Computed values

Crystal	Symmetry	System	Method	Remark	Energy of substitution [eV]
Ti3Pd	Pm-3n	Cd substituting for Pd, 1 in 8	r2SCAN+SOC	-	1.36
Ge1 Hf2 Sb1	P6_3/mmc	Bi replacing Ge, substituted fraction x = 1/8	optPBE-vdW	doubtful: it includes the strain energy of another functional's geometry	1.53